First-principles data

1. Pt4CuZn3 (I4/mmm), +1.5% biaxial strain in the (110) plane: r²SCAN density of states within about 0.2 eV of the Fermi level 0.266 states/eV per atom, energy relative to the unstrained cell 6.281 meV/atom, mean in-plane stress, positive in tension 4.668 GPa
2. Mn3AuN (P-4m2), +3% biaxial strain in the (110) plane, other dimensions held: r²SCAN net magnetic moment 0.0 μB/atom
3. Ag1 Au1 Ni6 (P4/mmm): LDA (remark: doubtful: it includes the strain energy of another functional's geometry) formation energy 0.2 eV/atom
4. ordered Cd0.5Hg0.5S0.5Te0.5 (P3m1): GGA-PBEsol elastic constant C44 11.28 GPa, Poisson's ratio (Hill average) 0.369, longitudinal speed of sound in a polycrystal 3.171 km/s, transverse speed of sound in a polycrystal 1.443 km/s, elastic Debye temperature 156.6 K
5. Cd3 Ge1 S3 Te1 (Amm2), -4.5% biaxial strain in the (001) plane, other dimensions held: HSE computed smallest direct gap 2.194 eV, hole mass (harmonic mean over directions) 0.489 m_e, mean in-plane stress, positive in tension -5.551 GPa
6. SrOsFeO6 (P-31m): GGA-PBEsol (remark: not the ground state) density 6.022 g/cm³, mean distance to the nearest neighbour 1.960 Å, lattice constant a 5.101 Å, lattice constant c 10.52 Å, mean distance from the Sr site to its 6 nearest neighbours 2.522 Å
7. BiGaWO6 (P312): HSE shear modulus (Hill average) 65.54 GPa, Young's modulus (Hill average) 172.0 GPa, elastic constant C11 283.7 GPa, elastic constant C12 135.3 GPa, elastic constant C13 101.0 GPa, elastic constant C33 180.7 GPa
8. Ti3Te4 (R-3m): rev-vdW-DF2 net magnetic moment 0.4 μB/atom
9. vanadium(III) chloride, nanosheet: HSE (remark: doubtful: this k-mesh is coarse for a metal) ionization energy 7.8 eV
10. Sn4SiGe3 (R3m): PET-OMat-S (machine-learned potential) formation energy 0.1 eV/atom
11. Co1 Ir1 Nb2 Pt8 (P-4m2): GGA-PBEsol volume 16 Å³/atom
12. Ca5BiPO2 (Cm): r²SCAN+D3(BJ) computed band gap 1.9 eV